Crystal, Symmetry, System, Method, DOS within ~0.2 eV of E_F [states/eV per atom]
(110) ordered Hf1.5Ti0.5Pd surface, P4mm, t_film = 9.1 Å, DFT-r2SCAN, 0.838
(10-10) Ca2LaGa6 surface, P6/mmm, t_film = 12.7 Å, DFT-PBEsol, 0.809